* Mg-Au compound Mg₇Au in Fm3̄m, cubic, neutral O interstitial defect (Oᵢ), 64 atoms/cell: r²SCAN maximum change in position of a host atom 0.057 angstrom
* ordered In₀.₇₅Al₀.₂₅N in Pmm2, orthorhombic, neutral Li interstitial defect (Liᵢ), 32 atoms/cell: r²SCAN maximum change in position of a host atom 0.129 angstrom
* zirconium titanium nickel antimonide Zr₃Ti₃NiSb₂ in P31m, trigonal, neutral Sb on the Ti site (Sb_Ti), 27 atoms/cell: r²SCAN maximum change in position of a host atom 0.254 angstrom
* LuFe2 in P63/mmc, neutral H interstitial, 36-atom cell: GGA-PBEsol maximum change in position of a host atom 0.106 angstrom
* lanthanum molybdenum oxide La₃MoO₆ in R3̄, rhombohedral, neutral O vacancy defect (v_O) (next to 1 Mo), 40 atoms/cell: HSE06 (remark: not the ground state) maximum change in position of a host atom 0.123 angstrom
* barium lead osmium oxide BaPbOsO₆ in P312, trigonal, neutral Xe interstitial defect (Xeᵢ), 27 atoms/cell: HSE06 maximum change in position of a host atom 0.894 angstrom
* Nb2CuZn3 in P63/mmc, neutral Cu vacancy, 36-atom cell: r²SCAN maximum change in position of a host atom 0.090 angstrom
* InGa2As2Sb in Cm, neutral H interstitial, 36-atom cell: r²SCAN maximum change in position of a host atom 0.715 angstrom